Computed values

At the r2SCAN on r2SCAN+rVV10 geometries level, Re-substituted 2H-MoS₂ (P63/mmc, 2% of Mo replaced, N_Re = 3.7×10²⁰ cm⁻³) (bulk layered crystal, periodic array of neutral dopants, at the undoped r2SCAN+rVV10 lattice, no spin-orbit coupling) (remark: not checked against measurements) shows an E_c(K) − E_CBM in the undoped host of 0.064 eV and a doping-induced change in the K conduction-valley energy relative to the CBM of -0.009 eV.
According to r2SCAN on r2SCAN+rVV10 geometries, F-substituted 2H-MoS₂ (P63/mmc, 1% of S replaced, N_F = 3.7×10²⁰ cm⁻³) (bulk layered crystal, periodic array of neutral dopants, at the undoped r2SCAN+rVV10 lattice, site symmetry m, no spin-orbit coupling) (remark: not checked against measurements; another form is close in energy, and other methods may prefer it) has an E_c(K) − E_CBM in the undoped host of 0.065 eV and a doping-induced change in the K conduction-valley energy relative to the CBM of -0.016 eV.
At the LAK on r2SCAN+rVV10 geometries level, P-substituted 2H-MoTe₂ (P63/mmc, 1% of Te replaced, N_P = 2.6×10²⁰ cm⁻³) (bulk layered crystal, periodic array of neutral dopants, at the undoped r2SCAN+rVV10 lattice, no spin-orbit coupling) (remark: not checked against measurements) shows an E_c(K) − E_CBM in the undoped host of 0.171 eV, a doping-induced change in the K conduction-valley energy relative to the CBM of -0.019 eV and an energy of the K valence-band valley below the valence-band maximum in the undoped host of 0.025 eV.
According to TASK on r2SCAN+rVV10 geometries, 2H-MoTe2 (P63/mmc) with C on 2.08% of the Te sites (5.4×10²⁰ cm⁻³) (bulk layered crystal, periodic array of neutral dopants, at the undoped r2SCAN+rVV10 lattice, no spin-orbit coupling) (remark: not checked against measurements) has an E_c(K) − E_CBM in the undoped host of 0.027 eV, a doping-induced change in the K conduction-valley energy relative to the CBM of -0.037 eV, an energy of the K valence-band valley below the valence-band maximum in the undoped host of 0.040 eV and a doping-induced change in the depth of the K valence valley below the VBM of -0.083 eV.